- Ru6Ti2C (Fm-3m, #225): LAK electronic DOS in a window of about ±0.2 eV centered on the Fermi energy 0.762 states/eV per atom
- BaCo2Pb2 (I4/mmm): DFT-r2SCAN electronic DOS in a window of about ±0.2 eV centered on the Fermi energy 1.015 states/eV per atom, spin polarization near the Fermi level -44.46 %, largest single-site spin moment (m_max) 1.545 μB
- AlCuNb (Imma, #74), with the lattice vectors of ZrCuAl: DFT (LDA) electronic DOS in a window of about ±0.2 eV centered on the Fermi energy 0.616 states/eV per atom
- Pt4Zr3Ti (Pmmm, #47): WC electronic DOS in a window of about ±0.2 eV centered on the Fermi energy 1.006 states/eV per atom